Computed values

crystal; space group; functional; remark; result
tetragonal ordered Hf0.5Zr0.5N; #123; DFT-r2SCAN; -; "density ρ 10.46 g cm⁻³; energy relative to competing phases 64 meV per atom; E_coh 7.31 eV atom⁻¹; density of states at the Fermi level 0.31 per eV per atom"
Sc3Ir deposited on a-HfO2; -; DFT-r2SCAN; a learned potential made the glass; "vacuum work function of the separated metal slab 3.10 eV; unrelaxed interfacial separation energy per unit area 3.72 J/m^2"
rock-salt HoAs(100)/tetragonal LaCuOSe(102) interface; -; r2SCAN+rVV10; -; "shortest distance across the interface 2.20 Å; interfacial dipole 0.549 eV"
AgTaO3/K0.5Na0.5SbO3 heterojunction on GdScO3(001); -; a dielectric-dependent hybrid + SOC; this method failed a lab check: barrier for electrons; conduction band offset of K0.5Na0.5SbO3 with respect to AgTaO3 -2.08 eV
Fm-3m Pt(111) on Aea2 Si2CN4(100); -; r2SCAN+rVV10; this method failed a lab check: work of separation; work of separation 1.77 J/m^2
tetragonal MgF2(100)/rhombohedral NiBr2(0001) interface; -; r2SCAN+rVV10; -; "work of separation 0.193 J/m^2; shortest distance across the interface 3.17 Å; interfacial dipole 0.222 eV"
In0.125Ga0.875As0.125P0.875/In0.375Al0.3125Ga0.3125As heterojunction on GaAs(001); -; HSE06 + SOC; -; "conduction band offset of In0.375Al0.3125Ga0.3125As with respect to In0.125Ga0.875As0.125P0.875 -0.208 eV; valence band offset of In0.125Ga0.875As0.125P0.875 with respect to In0.375Al0.3125Ga0.3125As -0.236 eV; calculated bandgap of In0.125Ga0.875As0.125P0.875 1.77 eV; calculated bandgap of In0.375Al0.3125Ga0.3125As 1.33 eV"
trigonal CaZn2P2(10-11)/monoclinic As2Te3(001) interface; -; r2SCAN+rVV10; -; "work of separation 0.552 J/m^2; shortest distance across the interface 3.22 Å; interfacial dipole -0.365 eV"
PtS2 on Mo0.75W0.25Te2; -; r2SCAN+rVV10; -; "Eb 15.9 meV/Å^2; interface spacing 3.60 Å; interfacial dipole 0.155 eV"
orthorhombic Si2CN4(100)/tetragonal GeO2(100) interface; -; r2SCAN+rVV10; -; "work of separation 1.55 J/m^2; shortest distance across the interface 1.66 Å; interfacial dipole -0.0308 eV"
cubic BaZrO3(110) covered by orthorhombic CaZrO3(001); -; r2SCAN+rVV10 with HSE06 band edges; -; "valence band offset of CaZrO3 with respect to BaZrO3 -0.146 eV; conduction band offset of CaZrO3 with respect to BaZrO3 0.808 eV"
trigonal Ge2Sb2Te5(0001) covered by hexagonal Si3N4(10-10); -; r2SCAN+rVV10 with HSE06 band edges; -; "valence band offset of Si3N4 with respect to Ge2Sb2Te5 -1.85 eV; conduction band offset of Si3N4 with respect to Ge2Sb2Te5 3.60 eV"
a-La0.7Al0.3O1.5/4H-SiC gate stack; -; r2SCAN with hybrid band edges; a learned potential made the glass; hole barrier height 1.96 eV
Ni3Pt deposited on a-HfO2; -; DFT-r2SCAN; "a learned potential made the glass; this method failed a lab check: effective work function on HfO₂"; eWF 4.54 eV
hexagonal Hf(10-11)/tetragonal CuAlS2(101) interface; -; r2SCAN+rVV10; this method failed a lab check: work of separation; work of separation 2.46 J/m^2
MoSi2-type TaNi2(001)/tetragonal ZrO2(001) interface; -; r2SCAN+rVV10; -; "shortest distance across the interface 1.84 Å; interfacial dipole 0.529 eV"
cubic CdTe(100)/cubic CaTe(100) interface, coincidence cell 2; -; r2SCAN+rVV10; -; "work of separation 0.663 J/m^2; shortest distance across the interface 3.14 Å; interfacial dipole 0.794 eV"
bcc Ta(110)/orthorhombic GeS(100) interface, coincidence cell 2; -; r2SCAN+rVV10; this method failed a lab check: work of separation; work of separation 3.01 J/m^2
trigonal TiS2(0001) covered by cubic NaBr(100); -; r2SCAN+rVV10 with HSE06 band edges; -; "valence band offset of NaBr with respect to TiS2 -0.729 eV; conduction band offset of NaBr with respect to TiS2 3.99 eV"
tetragonal Sn(100)/cubic TiW(110) [bcc (110)] interface; -; r2SCAN+rVV10; -; "work of separation 3.00 J/m^2; shortest distance across the interface 2.83 Å; ΔΦ (Sn relative to TiW) -0.501 eV"
hexagonal InGaO3; P63/mmc; DFT-r2SCAN; -; heat of formation -1.97 eV atom⁻¹
Cmcm SrSn(010) on I4/mmm Li2CN2(100), fit 2; -; r2SCAN+rVV10; this method failed a lab check: work of separation; work of separation 0.398 J/m^2
orthorhombic InS(010)/orthorhombic Si2N2O(110) interface; -; r2SCAN+rVV10; -; "work of separation 1.24 J/m^2; shortest distance across the interface 2.17 Å; interfacial dipole 0.133 eV"
MgTi on amorphous ZrO2; -; r2SCAN with HSE06 band edges; "a learned potential made the glass; doubtful"; p-type Schottky barrier 4.34 eV